First-principles data

Task: estimate the RPBE//rev-vdW-DF2 result for CH3CHOH adsorbed on the MeCp-precovered Ru(0001) surface (1.9 MeCp/nm²) (in-plane cell area 1.59 nm²) (remark: the same calculation in rev-vdW-DF2 missed its lab check on clean surfaces).
Answer: formation energy relative to CH4(g), H2O(g) and H2(g) 2.73 eV

Task: estimate the HISS result for near-interface C interstitial in nitrided SiO2/4H-SiC on the polar faces (5.5 Å into the amorphous SiO2 from interface 1, the Si face, (0001), of 4H-SiC against nitrided SiO2, bonded to 1 O + 1 Si at charge +2, bonded to 1 O + 2 Si at charge -1, Fermi level at the VBM of 4H-SiC, against graphite) (remark: one site in one model; includes a wider rearrangement of the stack; not checked against measurements).
Answer: ΔEf, charge state +2 2.54 eV and ΔEf, charge state 0 4.13 eV

Task: estimate the HSE06 result for the Ga_Si defect near the interface of SiO2 with the polar faces of Al0.25Ga0.75N (5.8 Å into the amorphous SiO2 from interface 2, the N face, (000-1), of Al0.25Ga0.75N against SiO2, at a site bonded to 4 O, Fermi level at the VBM of Al0.25Ga0.75N, against α-Ga and Si) (remark: one site in one model; includes a wider rearrangement of the stack; not converged with the cell's size; a hybrid's energy for a metal is a doubtful reference; not checked against measurements).
Answer: ΔEf, charge state +2 4.12 eV

Q: What does HSE06 give for Al replacing Zn near the interface of an amorphous Al2O3 layer on amorphous InGaZn4O7 (2.4 Å into the amorphous InGaZn4O7 from interface 2, at a site bonded to 4 O, Fermi level at the VBM of amorphous InGaZn4O7, against fcc Al and hcp Zn) (remark: one site in one model; a hybrid's energy for a metal is a doubtful reference; not checked against measurements)?
A: The ΔEf, charge state +1 is -6.05 eV.

Q: What does rev-vdW-DF2 give for Ti(CH3NCH2)(N(CH3)2)* on mixed Si/Ti-terminated Ti5Si3(0001) (remark: this method missed its lab check; the program warned about an electronic state)?
A: The E_f (vs. Ti(s), CH4(g), NH3(g), H2(g)) is 0.12 eV.

Task: estimate the optB88-vdW//rev-vdW-DF2 result for SiH2Cl at Ni-terminated Ni2Si(100) (δ phase, b < a < c axis convention) precovered by 2.9 PF3 per nm² (in-plane cell area 1.05 nm²) (remark: the same calculation in rev-vdW-DF2 missed its lab check on clean surfaces; the layer rearranges into a higher form than its reference, and a lower one may exist).
Answer: formation energy relative to SiH4(g), HCl(g) and H2(g) -2.32 eV and coverage-induced change in adsorption energy from the clean surface (positive if weaker) 0.19 eV

Task: estimate the HSE06 (relaxed in HSE06) result for an interstitial O2 molecule in amorphous In-Ga-Zn oxide (In:Ga:Zn = 5:1:6) (at a site beside a void where it rests at charge 0 as a triplet O2 molecule, with O bonded to no metal, and O bonded to Zn at 2.32 Å, Fermi level at the conduction band minimum, against O2 gas) (remark: a learned potential made the glass; not checked against measurements, and a related check on crystals missed; without dispersion; one site in one model).
Answer: ΔEf (charge -1) 0.53 eV

Q: What does DD-PBE0 give for interstitial O in amorphous Ga-Zn oxide (Ga:Zn = 5:1) (at a site where it rests at charge 0 as a peroxide ion, with O bonded to Ga at 2.00 Å, Zn at 2.32 Å, and O bonded to Ga at 1.89 Å, Ga at 1.93 Å, Fermi level at the conduction band minimum, against ½O2) (remark: a learned potential made the glass; not checked against measurements, and a related check on crystals missed; a single hole may be bound too weakly; one site in one model)?
A: The ΔEf (charge -1) is -1.10 eV.

Q: What does HSE06 give for amorphous indium gallium oxide (In:Ga = 1:1 in atomic ratio) with interstitial fluorine (site where it relaxes to a fluoride ion in the -1 charge state, F coordinated to two Ga (2.00, 2.13 Å) and one In (2.31 Å), Fermi level at the CBM, referenced to ½F2) (remark: a learned potential made the glass; not checked against measurements; one site in one model; includes a lasting rearrangement of the glass)?
A: The ΔEf (charge -1) is -3.08 eV.

Q: What does r2SCAN+rVV10//rev-vdW-DF2 give for CH3N(CH2)CH2CH(CH3)O adsorbate on Al/Cu-terminated θ-phase CuAl2(101) (remark: the same calculation in rev-vdW-DF2 missed its lab check; the surface itself rearranges)?
A: The formation energy referenced to gas-phase CH4, NH3, H2O and H2 is 3.64 eV.

Q: What does r2SCAN+rVV10//rev-vdW-DF2 give for an adsorbed H atom on the Si-terminated NbSi2(10-12) surface precovered with 3.9 N(CH3)2/nm² (in-plane cell area 1.53 nm²) (remark: the same calculation in rev-vdW-DF2 missed its lab check on clean surfaces)?
A: The ΔEf (vs. H2(g)) is -0.51 eV and the coverage-induced change in adsorption energy from the clean surface (positive if weaker) is 0.03 eV.

Task: estimate the r²SCAN result for Ga replacing Hf near the interface of an amorphous HfO2 layer on amorphous InGa3Zn2O8 (1.7 Å into the amorphous HfO2 from interface 1, at a site bonded to 5 O, Fermi level at the VBM of amorphous InGa3Zn2O8, against α-Ga and hcp Hf) (remark: one site in one model; not checked against measurements).
Answer: ΔEf, charge state -1 7.20 eV

Task: estimate the optB88-vdW//rev-vdW-DF2 result for CH3O adsorbed on Ir(111) precovered with 1.9 (MeCp) per nm² (1.61 nm² cell) (remark: the same calculation in rev-vdW-DF2 missed its lab check on clean surfaces).
Answer: formation energy relative to CH4(g), H2O(g) and H2(g) 1.02 eV

Task: estimate the DD-PBE0 result for oxygen vacancy in amorphous indium–tin–zinc oxide (In:Sn:Zn atomic ratio 3:1:2) (averaged across sites, EF at the CBM, relative to half the O2 energy) (remark: a learned potential made the glass; not checked against measurements; some of its traps are shallow in r2SCAN, and may ionise in a larger cell; at some sites another trap is over 1 eV lower).
Answer: ΔEf (charge 0) 3.18 eV

Task: estimate the r2SCAN+rVV10//rev-vdW-DF2 result for SiH3SiHSiH3 on Cl-precovered (7.2 Cl/nm²) Ru/Si-terminated CsCl-type RuSi(110) (in-plane cell area 0.97 nm²) (remark: the same calculation in rev-vdW-DF2 missed its lab check on clean surfaces; the surface itself rearranges; the layer rearranges into a higher form than its reference, and a lower one may exist; an adsorbate has partly split; an adsorbed state may be short-lived).
Answer: formation energy ΔEf with respect to gaseous SiH4 and H2 -1.70 eV

Task: estimate the r²SCAN result for a Ge vacancy near the interface of SiO2 on Si0.75Ge0.25(110) strained to Si (2.9 Å into the Si0.75Ge0.25 from interface 1, at a site bonded to 1 Ge + 3 Si, Fermi level at the VBM of Si0.75Ge0.25, against Ge) (remark: one site in one model; the defect moves or rebonds away from this site; not converged with the cell's size; not checked against measurements).
Answer: ΔEf, charge state +2 3.97 eV and ΔEf, charge state -3 5.21 eV

Q: What does r²SCAN give for an O vacancy near the interface of a Hf0.5Zr0.5O2 and SiO2 bilayer on Si(001), Hf0.5Zr0.5O2 outermost (0.9 Å into the amorphous SiO2 from interface 2, the first interface of SiO2 with Hf0.5Zr0.5O2, at a site bonded to 1 Si + 1 Zr, Fermi level at the VBM of Si, against O2 molecules) (remark: one site in one model; not checked against measurements)?
A: The ΔEf, charge state +1 is 6.34 eV and the ΔEf, charge state 0 is 6.13 eV.

Q: What does HSE06 give for Hf replacing In near the interface of an amorphous HfO2 layer on amorphous In2O3 (6.6 Å into the amorphous In2O3 from interface 1, at a site bonded to 6 O, Fermi level at the VBM of amorphous In2O3, against hcp Hf and tetragonal In) (remark: one site in one model; a hybrid's energy for a metal is a doubtful reference; not checked against measurements)?
A: The ΔEf, charge state +1 is -7.95 eV.

Q: What does rev-vdW-DF2 give for CH2CH2I on Cl-precovered Mo(110) (8.9 Cl/nm²) (in-plane cell area 1.12 nm²) (remark: this method missed its lab check on clean surfaces; the layer rearranges into a higher form than its reference, and a lower one may exist)?
A: The formation energy relative to CH4(g), HI(g) and H2(g) is 2.32 eV.

Task: estimate the r²SCAN result for nitrogen interstitial close to the SiO2/Si3N4 interface (1.1 Å into the amorphous SiO2 from interface 2, bonded to 1 N + 1 Si at charge +1, bonded to 3 Si at charge -3, Fermi level at the VBM of amorphous Si3N4, against N2 molecules) (remark: one site in one model; includes a wider rearrangement of the stack; the defect moves or rebonds away from this site; not converged with the cell's size; an unsure charge correction; not checked against measurements).
Answer: ΔEf, charge state -3 7.34 eV

Q: What does HSE06 (relaxed in HSE06) give for interstitial O in amorphous In-Ga-Zn oxide (In:Ga:Zn = 1:1:2) (at a site where it rests at charge 0 as a peroxide ion, with O bonded to In at 2.17 Å, Zn at 2.25 Å, In at 2.31 Å, and O bonded to Zn at 1.95 Å, In at 2.12 Å, Fermi level at the conduction band minimum, against ½O2) (remark: a learned potential made the glass; not checked against measurements, and a related check on crystals missed; one site in one model)?
A: The ΔEf (charge -1) is -0.02 eV.

Q: What does optB88-vdW//rev-vdW-DF2 give for Al(CH3)2 adsorbed on Al-terminated Al3Ti(110) precovered with 8.6 CH3 per nm² (1.4 nm² cell) (remark: the same calculation in rev-vdW-DF2 missed its lab check on clean surfaces; the layer rearranges into a lower form than its reference; an adsorbed state may be short-lived; the layer is metastable)?
A: The reaction energy of formation from solid aluminum, gaseous CH4 and gaseous H2 is 3.20 eV and the coverage-induced change in adsorption energy from the clean surface (positive if weaker) is 2.86 eV.

Task: estimate the RPBE//rev-vdW-DF2 result for cyclo-CCH2CH2CHCCHCH2CH adsorbed on Pt(111) (remark: the same calculation in rev-vdW-DF2 missed its lab check).
Answer: formation energy ΔEf with respect to gaseous CH4 and H2 9.99 eV

Q: What does r²SCAN give for H_i defect in amorphous In-Ga-Sn oxide, cation ratio In:Ga:Sn = 1:1:1 (averaged across sites, EF at the CBM, relative to half the H2 energy) (remark: a learned potential made the glass; not checked against measurements; some of its traps are shallow in r2SCAN, and may ionise in a larger cell)?
A: The ΔEf (charge -1) is 0.42 eV.

Task: estimate the r2SCAN+rVV10//rev-vdW-DF2 result for SiH2I on iPr-dad-precovered Ni/Si-terminated NiSi(111) (0.6 iPr-dad/nm²) (1.54 nm² cell, iPr-dad: 1,4-diisopropyl-1,4-diazabutadiene) (remark: the same calculation in rev-vdW-DF2 missed its lab check on clean surfaces).
Answer: formation energy relative to SiH4(g), HI(g) and H2(g) -2.03 eV

Task: estimate the r²SCAN result for an O vacancy near the interface of HfO2 on GaN(0001) (3.0 Å into the amorphous HfO2 from interface 1, the Ga face, (0001), of GaN against HfO2, at a site bonded to 3 Hf, Fermi level at the VBM of GaN, against O2 molecules) (remark: one site in one model; not checked against measurements).
Answer: ΔEf, charge state 0 6.03 eV

Task: estimate the HSE06 result for O_i defect in amorphous In-Ga-Zn oxide, cation ratio In:Ga:Zn = 2:1:2 (site hosting a peroxide (O₂²⁻) unit at defect charge 0, one O lying 1.94 and 1.95 Å from two Zn, the other 1.90 Å from Ga and 2.10 Å from Zn, electron chemical potential at the CBM, ½O2 reference state) (remark: a learned potential made the glass; not checked against measurements, and a related check on crystals missed; a single hole may be bound too weakly; one site in one model; includes a lasting rearrangement of the glass; a lower form of another sort isn't counted).
Answer: ΔEf (charge -1) 0.62 eV

Q: What does HISS give for Zn on Si's site near the interface of amorphous SiO2 on amorphous InGaZnO4 (model 2) (0.9 Å into the amorphous SiO2 from interface 2, at a site bonded to 4 O, Fermi level at the VBM of amorphous InGaZnO4, against hcp Zn and Si) (remark: one site in one model; includes a wider rearrangement of the stack; not converged with the cell's size; a hybrid's energy for a metal is a doubtful reference; not checked against measurements)?
A: The ΔEf, charge state -2 is 10.94 eV.

Task: estimate the r2SCAN+rVV10//rev-vdW-DF2 result for SiH3 adsorbed on Si-terminated MnP-type RhSi(011) (axes b < a < c) precovered with 4.4 CH2CHCH2 per nm² (in-plane cell area 1.58 nm²) (remark: the same calculation in rev-vdW-DF2 missed its lab check on clean surfaces).
Answer: formation energy ΔEf with respect to gaseous SiH4 and H2 -0.95 eV

Task: estimate the HISS result for Al replacing In near the interface of an amorphous Al2O3 layer on amorphous In3GaZn2O8 (6.6 Å into the amorphous In3GaZn2O8 from interface 1, at a site bonded to 6 O, Fermi level at the VBM of amorphous In3GaZn2O8, against fcc Al and tetragonal In) (remark: one site in one model; a hybrid's energy for a metal is a doubtful reference; not checked against measurements).
Answer: ΔEf, charge state 0 -3.32 eV

Q: What does HISS give for an As vacancy near the interface of Al2O3 on cation-terminated In0.5Ga0.5As(001) (4.9 Å into the In0.5Ga0.5As from interface 1, the upper cation-terminated (001) face of In0.5Ga0.5As against Al2O3, at a site bonded to 2 Ga + 2 In, Fermi level at the VBM of In0.5Ga0.5As, against grey As) (remark: one site in one model; not checked against measurements)?
A: The ΔEf, charge state -1 is 4.37 eV.

Task: estimate the r2SCAN+rVV10//rev-vdW-DF2 result for atomic Al adsorbed on Al/Rh-terminated RhAl(110) precovered with 15.8 Al per nm² (in-plane cell area 1.01 nm²) (remark: the same calculation in rev-vdW-DF2 missed its lab check on clean surfaces; the surface itself rearranges).
Answer: E_form relative to bulk Al 0.77 eV and coverage-induced change in adsorption energy from the clean surface (positive if weaker) 1.32 eV